Calculated properties

Formula	Space group	Case	Functional	Remark	Result
amorphous indium-gallium oxide (1:5 In:Ga)	-	H atom (neighbours Ga at 1.61 Å (which has 4 O); nearest O at 2.71 and 2.81 Å) at an O vacancy holding one H (charge 0; as H on metal; the missing O was bonded to 1 In and 2 Ga; nearest metals Ga at 1.9 Å, In at 2.2 Å, Ga at 2.3 Å, Ga at 3.1 Å and Ga at 3.5 Å)	LAK on r2SCAN geometries	a learned potential made the glass; this form is never the stable one in HSE06	net s spin on the atom (in its PAW sphere) 0.001 electrons
Al(CH3CH(CH2)CH3)3 adsorbed on Al/Sc-terminated Al3Sc(111) precovered with 2.0 acac per nm²	-	2.03 nm² cell, acac: acetylacetonate	optB88-vdW//rev-vdW-DF2	the same calculation in rev-vdW-DF2 missed its lab check on clean surfaces	adsorption energy (negative if bound) -1.29 eV
InP	-	Bi-for-In substitution, lowest-energy structure taken separately for each charge	hybrid DFT (HSE06)	-	isotropic principal value of the elastic dipole (positive if it expands the crystal) (charge 0) 6.5 eV
GeSe2 in the amorphous state	-	one Ne atom, at one cell's bottleneck, in a ring of 11 Ge and 11 Se atoms, centred 2.49 Å from the nearest atom of the undisturbed glass, closest contact Ne to Se 2.75 Å	r2SCAN on r2SCAN+rVV10 geometries	not checked against measurements; a learned potential made the glass; the top is approximate, as no saddle converged	barrier to permeation (highest point of the easiest path through the glass, relative to the free gas) 0.34 eV; barrier to diffusion (highest point of the easiest path through the glass, relative to the lowest site) 0.39 eV
Ta2N	P-3m1	freestanding (01-11) thin film (t = 0.47 nm), 6-atomic-layer slab, Ta-terminated on both sides, unrelaxed spacing of 0.18 Å to the subsurface N layer	PBEsol on rescaled r2SCAN geometries	not checked against measurements	excess energy over the bulk crystal (0 K) 0.768 eV/atom; excess energy per nominal surface area (0 K) 2.17 J/m²
Al3Y	P63/mmc	interstitial N next to a vacancy of Al, in a hole beside the vacant site	PBEsol + defect scattering theory	not checked against measurements	residual resistivity in the dilute limit (averaged over directions) 61.3 μΩ cm per at.%
CuAu-I ordered In0.5Ga0.5As	-	S-for-As substitution paired with a missing In atom, ordered alloy, ground-state structure in each charge state	DFT (r2SCAN)	the spin is unsure; not checked against measurements	relaxation volume (charge 0) -24.2 Å³; slope of the formation energy with tensile biaxial strain in the (001) plane (charge 0) 162 meV/%; slope of the formation energy with tensile strain under uniaxial stress along [100] of the tetragonal cell (charge 0, minimum over orientations) 51 meV/%; slope of the formation energy with tensile strain under uniaxial stress along [100] of the tetragonal cell (charge 0, maximum over orientations) 109 meV/%
m-ZrO2 (-111) slab in vacuum (P21/c, 6 cation layers)	-	Sc-doped in the top cation layer, 2 Sc on Zr sites and 1 oxygen vacancy per 44 Å², unpassivated	r2SCAN+rVV10	not checked against measurements	solution energy (taking up bixbyite Sc2O3 and giving off monoclinic ZrO2) 0.138 eV per Sc; change on doping in the vacuum-level step (face near the dopants minus far face) -0.73 eV
bixbyite Y2O3	-	Ge-for-Y substitution paired with a Zr-for-Y substitution, lowest-energy structure taken separately for each charge	DFT (r2SCAN)	not checked against measurements	lowest principal value of the elastic dipole (positive if it expands the crystal) (charge -2, Fermi level at the valence band top) -1.9 eV; middle principal value of the elastic dipole (positive if it expands the crystal) (charge -2, Fermi level at the valence band top) 7.4 eV; highest principal value of the elastic dipole (positive if it expands the crystal) (charge -2, Fermi level at the valence band top) 8.8 eV
Al(CH3)2Cl adsorbed on the PF3-precovered Al-terminated RuAl(100) surface (1.9 PF3/nm²)	-	A = 1.07 nm²	rev-vdW-DF2	this method missed its lab check on clean surfaces; an adsorbed state may be short-lived	adsorption energy (negative if bound) -1.97 eV; change in adsorption energy from the clean surface (positive if weaker) -0.19 eV
monoclinic ZrO2	P21/c	vanadium (V, which isn't a vacancy) on Zr's site, in its lowest form at each charge	DD-r2SCAN	the supercell may bias an open shell's anisotropy; not checked against measurements	lowest principal value of the elastic dipole (positive if it expands the crystal) (charge 0) -12.4 eV; middle principal value of the elastic dipole (positive if it expands the crystal) (charge 0) -7.8 eV; highest principal value of the elastic dipole (positive if it expands the crystal) (charge 0) -4.8 eV
SnF4(001) surface	-	reaction Sn* + 4 F* + 2 CH3CN(g) → Sn vacancy + SnF4(CH3CN)2(g) at a top Sn atom (originally bonded to 6 F), cell area 1.65 nm²	r2SCAN+rVV10	not checked against measurements	overall reaction energy per atom removed 3.11 eV
amorphous indium-gallium oxide (1:1 In:Ga)	-	O atom (bonded to 3 In; 2.99 Å from the defect) at interstitial H (charge +1; as a hydroxyl; nearest metals In at 2.5 Å, Ga at 2.7 Å, In at 2.7 Å, In at 2.8 Å and Ga at 2.9 Å)	LAK on r2SCAN geometries	such values missed their lab check; a learned potential made the glass	quadrupole coupling C_Q of ¹⁷O 4.03 MHz
Si	Fd-3m	Hf on Si's site at the Frank partial of interstitial type, Burgers vector 1/3⟨111⟩, line along ⟨110⟩, fault plane (111), core structure: 5/7 ring, with every atom fourfold, one defect per 15.4 Å of line	DFT (r2SCAN)	this method missed its lab check	binding energy to the dislocation (positive if they attract, Fermi level 0.16 eV above the valence band) 2.15 eV; binding energy to the dislocation (positive if they attract, Fermi level 0.42 eV above the valence band) 2.15 eV
the reaction AlH2* → AlH* + H* on Al-terminated D023-ZrAl3(110)	-	-	harmonic transition-state theory on optB88-vdW//rev-vdW-DF2	the same calculation in rev-vdW-DF2 missed its lab check on barriers	log10 of the forward rate constant in s⁻¹ (200 °C) 10.9; log10 of the forward rate constant in s⁻¹ (300 °C) 11.4; log10 of the forward rate constant in s⁻¹ (400 °C) 11.7; log10 of the backward rate constant in s⁻¹ (300 °C, per site at unit coverages) 11.6
otherwise H-saturated Ge(001)(2×1)	-	reaction AsH2C(CH3)3(g) → AsHC(CH3)3* + H* (dissociative adsorption; AsHC(CH3)3 goes to the Ge atom and H to the Sn atom) at the two atoms of one dimer (bare Ge and bare Sn), surface supercell of 2.56 nm²	transition-state theory on HSE06-D3(BJ)//r2SCAN+rVV10 with a ωB97M-V cluster correction	r2SCAN+rVV10 missed its lab check on barriers	log10 of the rate constant of crossing the barrier in s⁻¹ (from the adsorbed state, 300 °C) 2.5; log10 of the rate constant of crossing the barrier in s⁻¹ (from the adsorbed state, 400 °C) 4.0; log10 of the rate constant of crossing the barrier in s⁻¹ (from the adsorbed state, 500 °C) 5.1